Cu (space group Fm-3m), cleavage through a sheet of interstitial He in the (111) plane, 4.52 He per nm² or 1 per 4 primitive cells of the plane, neutral cell, cut between atomic planes 2.06 Å apart; RPBE on rescaled r2SCAN geometries (remark: not checked against measurements; the guests' form in the crystal is probably only metastable); change in relaxed cleavage energy per helium atom (energy of segregation from the crystal to the cleaved surface, negative means embrittlement): -3.96 eV; relaxed (W_sep − W_sep,pure)/W_sep,pure: -122.0 %; relaxed work of separation W_sep (both surfaces combined): -0.490 J/m²